With r2SCAN + T-matrix and Boltzmann transport, we obtain for an Al atom occupying an In lattice site in bixbyite In2O3 (S6-symmetric In site, neutral, 1e20 defects/cm³) (remark: this method missed its lab check) a phonon thermal conductivity kph at 300 K for a Casimir length of 20 nm of 3.61 W/m-K, a phonon thermal conductivity kph at 300 K for a Casimir length of 100 nm of 6.01 W/m-K and a phonon thermal conductivity kph at 300 K for a Casimir length of 1000 nm of 10.1 W/m-K.
Calculations on O adsorbed on clean Cu(111), coverage 13.7 nm⁻² (0.66 nm² cell) with r2SCAN+rVV10 (remark: a rebuilt layer, which a real surface needn't reach) yield an avg. Bader partial charge prior to modification, surface Cu binding 1 added O of 0.02 e, an avg. Bader partial charge, surface Cu carrying 1 added O, after modification of 0.22 e, an average initial length of the Cu–Cu back bonds left unbroken by the modification, for surface Cu atoms that bond to 1 added O of 2.515 Å and a ⟨d(Cu–Cu)⟩ of the intact back bonds after modification for surface Cu bonded to 1 of the added O atoms of 2.543 Å.
Calculations on cyclo[C(CH3)N(CH3)SiHN(CH3)] adsorbed on Ir(111) with rev-vdW-DF2 yield a r(Si–H) within the adsorbate of 1.51 Å.
With PBEsol ΔSCF on r2SCAN+rVV10 geometries, we obtain for an F atom (bonded to In of the surface) of reacted F2 (split into F (on P) and F (on In)) on bare InP(110) (coverage 0.68 per nm²) (remark: its lab check passed, but had no case like this; other products may be lower) a F 1s binding energy (referenced to the vacuum level of the adsorbate-free surface, calibrated to one measured line) of 687.45 eV.
With DD-RSH-CAM, we obtain for the Ti interstitial in monoclinic HfO2 (remark: a lower state may be missing; less sure for a partly filled d or f shell; this method missed its lab check) an E(+4/+3) - E_VBM of 2.74 eV, an E_CBM - E(+4/+3) of 4.04 eV, an E(+3/+2) - E_VBM of 4.07 eV, an E_CBM - E(+3/+2) of 2.71 eV, an E(+2/+1) - E_VBM of 4.95 eV and an E_CBM - E(+2/+1) of 1.83 eV.
With ωB97X-D3(BJ), we obtain for gaseous RuO⁻ (quartet, anion of: ruthenium monoxide) a q_Hirshfeld(Ru) of -0.48 e, a q_Hirshfeld(O) of -0.52 e, a Ru Hirshfeld spin population of 2.52 and an O Hirshfeld spin population of 0.48.
Calculations on the reaction Ru(PhEt)(chd)* → Ru(chd)* + PhEt* on Ru(0001) precovered with 0.6 PhEt per nm² (1.59 nm² cell, PhEt: ethylbenzene, chd: 1,3-cyclohexadiene) with optB88-vdW//rev-vdW-DF2 (remark: the same calculation in rev-vdW-DF2 missed its lab check on clean surfaces' barriers; any barrier to entering the layer is left out; DFT didn't follow the whole path) yield a transition-state level on the energy profile, with the gas-phase reactant as zero of -0.65 eV.
With DFT (r2SCAN), we obtain for boron-doped wurtzite AlN (16.7% of cation sites) (stress-free, one quasi-random Al40B8N48 cell, single domain) (remark: not checked against measurements) an e33 of 1.11 C m⁻², an e31 of -0.43 C m⁻², an e15 of -0.11 C m⁻² and an e31,f of -0.75 C m⁻².
Calculations on RP-structured Ba2TiO4 ((001) film at +2% biaxial strain, space group Cmcm) with HSE06 on r2SCAN+rVV10 geometries (remark: not checked against measurements) yield a theoretical VBM–CBM gap of 3.9 eV.
Calculations on EtCOOH adsorbed on Si(100)-(2×1), with one OH and one H on each dimer, and every OH on the same side of the row (coverage 0.85 per nm², reacted: 1 of its O on 1 Si, 1 of its C on 1 Si, inserted into a surface bond, and in the surface 1 Si-Si bond opened) with r2SCAN+rVV10 (remark: not checked against measurements; other products may be lower) yield an E_ads for reactive adsorption from the gas phase (negative if exothermic) of -0.95 eV.
With r2SCAN+rVV10, we obtain for the 180° domain wall on (10-10) in wurtzite Ga0.833B0.167N (the zigzag inversion boundary IDB*, one random arrangement of 216 sites) (remark: not checked against measurements) a domain wall formation energy per unit area of 357 mJ/m² and a mean energy barrier for one-step propagation of a planar domain wall of 556 mJ/m².
With G0W0 from r2SCAN + r2SCAN+rVV10 relaxation energies, we obtain for a B atom occupying a Mo lattice site in 2H-MoSe2 (space group #194) (remark: a charge may not be stable; a lower state may be missing; not converged with the cell's size; not checked against measurements) an E(-1/-2) - E_VBM of 1.11 eV.
Calculations on the etch step (*O)2SiF2 + PF3(g) → (*O)SiF3 + *OPF2 (PF3 breaking the Si-O back bond) on (0001) face of alpha-quartz SiO2 bearing 9.7 geminal silanols per square nanometer (1.44 nm² cell) with HSE06-D3(BJ)//r2SCAN+rVV10 with a ωB97M-V cluster correction (remark: not checked against measurements) yield an E_ads of the reactant (negative if bound) of -0.23 eV and a reaction energy from separated reactants to product of 1.77 eV.
With HSE06 + Boltzmann transport with a constant mean free path, we obtain for SrAl2 (space group #74) (r2SCAN structure, axes a < c < b) (remark: the same calculation in r2SCAN missed its lab check; a component's sign depends on the scattering that is assumed; so anisotropic that a polycrystal's value can lie far from the mean) a low-field ordinary Hall constant at 295 K for a field applied along the a direction (positive if hole-like) of 2.15 ×10⁻¹⁰ m³/C, an ordinary low-field Hall coefficient RH for B ∥ b at 295 K (negative for electrons) of 23.6 ×10⁻¹⁰ m³/C, a RH (ordinary, B → 0, B ∥ c, T = 295 K, negative if electron-like) of 7.44 ×10⁻¹⁰ m³/C and an orientation-averaged normal Hall coefficient at 295 K (low field, negative for n-type conduction) of 11.1 ×10⁻¹⁰ m³/C.
Calculations on Al on Zn's site next to interstitial O in InGaZnO4 (space group P2/m) (Ga and Zn ordered in rows, charge +1, C1 symmetry, local vibrational mode: the 3rd highest of 4) with PBEsol at r2SCAN's lattice (remark: its lab check passed, but had no case like this; may lie within the host's longitudinal optical band) yield a harmonic wavenumber ν̃ of 694 1/cm.
With optB88-vdW//rev-vdW-DF2, we obtain for the surface step CH3CH(CH3)NC(CH3)(O)NCH(CH3)CH3* + O* → CH3CH(CH3)NC(CH3)(O)NC(CH3)CH3* + OH* on the (0001) face of cobalt (remark: not checked against measurements) a ΔE of reaction with adsorbates at infinite separation of -0.01 eV.
Calculations on the gas-phase dissociative ionization e⁻ + InMe2(dmp) → InMe2⁺ + dmp + 2 e⁻ (dmp: 3-dimethylaminopropyl) with r2SCAN-D4//ωB97X-D3(BJ) (remark: not checked against measurements) yield a thermochemical threshold at 0 K of 8.84 eV.
With ωB97X-D3(BJ), we obtain for the gas-phase reaction Si(CH3)3(N(CH3)2) + SiH3OH → Si(CH3)3(OSiH3) + HN(CH3)2 (second reactant: a molecular model of a lone silanol, in its smallest model; surface modeled: silica) an interatomic distance R(Si-O) of the newly created bond in the first product of 1.66 Å, a Si-O Mayer BO (bond formed, product 1) of 1.06, a Hirshfeld partial charge on Si at the reaction center of the first product of 0.46 e, a newly formed H–N bond distance in product 2 of 1.01 Å and a Mayer bond order between the newly bonded H and N atoms in the second product of 0.98.
Calculations on interstitial H in amorphous In-Ga-Zn oxide (In:Ga:Zn = 5:1:6) (mean over sites) with r2SCAN + transition-state theory (remark: a learned potential made the glass; not checked against measurements) yield a log10 of the proton hop rate (s⁻¹) to another O, lowest-barrier hop, charge state +1, 100 °C of 6.4, a log10 of the proton hop rate (s⁻¹) to another O, lowest-barrier hop, charge state +1, 250 °C of 8.3 and a log10 of the proton hop rate (s⁻¹) to another O, lowest-barrier hop, charge state +1, 400 °C of 9.3.
With r2SCAN-D4/SMD//B3LYP-D4, we obtain for HF2⁻ attack on a SiF3-OSiF3 cluster representing SiO2 with Si–O bond rupture in aqueous medium (3 further explicit waters, etchant at 1 mol/L, associative path) (remark: this method missed its lab check; no saddle was found, so a constrained structure stands in for it) a ΔG‡(TS1) vs. separated reactants (Si–O formation + H transfer, 25 °C) of 51.4 kJ mol⁻¹.
With TASK, we obtain for ScPd (space group Pm-3m) (remark: not checked against measurements) a specific Sharvin conductance, (001) plane of 0.845 ×10¹⁵ S/m², a specific Sharvin conductance, (110) plane of 0.960 ×10¹⁵ S/m², a specific Sharvin conductance, (111) plane of 1.01 ×10¹⁵ S/m² and an orientation-averaged ballistic conductance per unit area of 0.954 ×10¹⁵ S/m².
Calculations on the reactant complex of the gas-phase ligand exchange Ta((CH3)3CN)(N(CH3)2)3 + AlH3 → TaH((CH3)3CN)(N(CH3)2)2 + AlH2(N(CH3)2) (singlet) with ωB97X-D3(BJ) yield a scissile Ta–N bond distance of 1.98 Å, a Ta-N Mayer bond order (bond broken by the reaction) of 1.19, a scissile Al–H bond distance of 1.68 Å, an Al-H Mayer bond order (bond broken by the reaction) of 0.58, a Ta–H distance (bond formed in the reaction) of 2.08 Å and a MBO(Ta–H) for the bond formed during the reaction of 0.36.
With r2SCAN+rVV10, we obtain for a wurtzite AlN(0001) capacitor with shorted IrAl(110) electrodes (8 cation planes thick, CsCl-type IrAl strained to fit the film, abrupt single-domain model) (remark: not checked against measurements) an average out-of-plane polar displacement of cations relative to anions in the bulk of 0.59 Å.
With PBE0-D3(BJ), we obtain for the gas-phase reaction EtCpH → cyclo[C(CHCH3)CHCHCHCH] + H2 (EtCpH: 1-ethylcyclopentadiene) (remark: the same calculation in ωB97M-V missed its lab check on main-group barriers) a ΔH‡_298 (single step) of 381.1 kJ mol⁻¹ and an Eyring activation entropy at 298 K and 1 bar (single step) of 6 J/(mol K).
Calculations on the vacancy-Mg pair (V(N)–Mg(Al)) in w-AlN (charge +2, atom: Al with 4 N at 1.83 to 2.20 Å and 1 Al at 2.63 Å, 2.6 Å from the defect) with HSE06 ΔSCF on r2SCAN geometries (remark: such values missed their lab check, which had only other elements) yield an Al 2p core-electron binding energy shift (ΔCEBE) relative to the pristine lattice of 1.43 eV.
Calculations on Cu in place of one Si atom 0.6 Å below the Ni-terminated δ-Ni2Si(100) surface (axes b < a < c) with rev-vdW-DF2 (remark: this method missed its lab check on pure metals) yield a seg. energy (ref. like site at depth 3.5 Å, negative favors this site) of 0.31 eV.
With DFT (PBEsol), we obtain for a lone Cu adatom at a step of W(110) whose edge runs along a close-packed row (remark: the same calculation in r2SCAN+rVV10 missed its lab check on barriers) an activation energy for adatom hopping on the upper terrace of 0.312 eV, a barrier to adatom hopping along the ascending step edge, on the lower terrace side of 0.384 eV, a downhill hopping barrier across the step, from the upper edge of 0.515 eV and an Ehrlich–Schwoebel barrier for hopping (step-descent saddle energy minus terrace saddle energy) of 0.303 eV.
With PBE0-D3(BJ)//ωB97X-D3(BJ), we obtain for the gas-phase dissociative electron attachment e⁻ + TaCl5(AsH3) → TaCl4(AsH3) + Cl⁻ (remark: not checked against measurements) a thermochemical threshold at 0 K of 0.15 eV.
Calculations on an unsupported (100) slab of rutile SnO2 (space group P42/mnm) containing 6 cation layers (2×1 cell, with 1 × (O replaced by 2 Cl) on each face per 30 Å² cell) with r2SCAN+rVV10 (remark: the same calculation in HSE06 missed its lab check; the k-mesh can miss a band edge) yield an ionization energy (IE) from the bulk VBM to the mean vacuum level of the two faces of 8.72 eV.
With transition-state theory on rev-vdW-DF2 with r2SCAN+rVV10's prefactor, we obtain for a single O adatom on clean α-Al2O3(0001) (remark: the same calculation in r2SCAN+rVV10 missed its lab check on barriers) a Γ_hop per path in the easiest direction at 25 °C of 4.3e-10 s⁻¹, a Γ_hop per path in the easiest direction at 100 °C of 1.4e-05 s⁻¹, a Γ_hop per path in the easiest direction at 250 °C of 1.9 s⁻¹ and a Γ_hop per path in the easiest direction at 400 °C of 1400 s⁻¹.
With harmonic transition-state theory on optB88-vdW//rev-vdW-DF2, we obtain for H elimination from the CH3CH(CH2)CH3 ligand of Ru(CH3CH(CH2)CH3)Cl(CO)3* to give Ru(CH3C(CH2)CH3)Cl(CO)3* and H* on Al-terminated RuAl(100) (remark: the same calculation in rev-vdW-DF2 missed its lab check on barriers; the barrier may be too low, as DFT didn't follow the whole path; a much lower path may exist; no saddle was found on the path) a log₁₀ of the forward rate constant kf (s⁻¹) at 200 °C of 0.0, a log₁₀ of the forward rate constant kf (s⁻¹) at 300 °C of 2.3, a log₁₀ of the forward rate constant kf (s⁻¹) at 400 °C of 3.9 and a log10 kb (s⁻¹ per site, unit coverages) at 300 °C of 4.1.
With LAK on r2SCAN geometries, we obtain for an O atom (bonded to 1 Ga and 2 Zn at 1.83 to 1.93 Å) in amorphous In-Ga-Zn-O (In:Ga:Zn = 5:1:3) (defect-free, quenched sample 3) (remark: such values missed their lab check; a learned potential made the glass) a C_Q(¹⁷O) of 4.05 MHz.